Computed values

crystal	space group	system	method	result
Cd1 Hg1 Se2	#156	(11-20) slab, thickness t = 8.8 Å	DFT (PBE)	ionization potential (IP) 5.64 eV
CdZn2O3	P63mc	neutral O vacancy (next to 3 Cd and 1 Zn), 48-atom cell, from the pure elements	DFT (PBEsol)	energy of formation 2.00 eV
Cu3 In1 O6 Sc2	#12	-	DFT (LDA)	V/N 12.7 Å^3/atom
Ge1 Se6 Sn2	#162	ultrathin sheet, N = 3 layers	PBE+D3(BJ)	electron affinity 5.42 eV